a free-standing (001) film of 6 cation layers cut from polar orthorhombic (Pca21) ZrO2 (polar axis c, with 2 NH3 taken up on each face per 27 Å² cell, faces named by its polarization as cut) was studied in LDA on r2SCAN+rVV10 geometries (remark: not checked against measurements; the film left that phase as it relaxed, and what it became depends on the search; rough, as the bare film leaves this phase), where its average adsorption energy E_ads per NH₃ molecule, referenced to the clean slab (negative if favourable) equals -1.547 eV.

a vacuum-separated HfO₂ (001) slab containing 6 cation planes and constructed from the non-centrosymmetric orthorhombic structure (space group Pca2_1) (polar axis ∥ c, 1 (O → 2 Cl)/26 Å² on each face, +/− faces defined by as-cut P) was studied in HSE06 on r2SCAN+rVV10 geometries (remark: not checked against measurements; the film left that phase as it relaxed, and what it became depends on the search; rough, as the bare film leaves this phase), where its total-energy change per oxygen atom of the bare film replaced by 2 Cl, with uptake of HCl and release of H₂O (exothermic if negative) equals -0.538 eV.

a vacuum-separated Hf₀.₅Zr₀.₅O₂ (011) slab containing 8 cation planes and constructed from the non-centrosymmetric orthorhombic structure (space group Pca2_1) (polarization along c, alternating Hf and Zr planes, 1 F⁻ adsorbed on the positive surface and as many O replaced by F on the negative surface per 37 Å² cell) was studied in one-shot HSE06 on r2SCAN+rVV10 orbitals and geometries (remark: not checked against measurements; rough, as the bare film leaves this phase), where its energy change ΔE on adding charges to the faces of the bare film by uptake of HF and loss of H₂O (per pair, negative when favoured) equals -1.831 eV.